Simulation summary

[TASK] Si_Hf near the a-HfO₂/a-In₃GaZn₂O₈ interface, z = 2.5 Å into a-HfO₂ (z = 0 at interface 1), bonding neighbors: 8 O (remark: one site in one model; shallow levels aren't counted): stable charge state q for any EF in the a-In₃GaZn₂O₈ gap = 0.00 e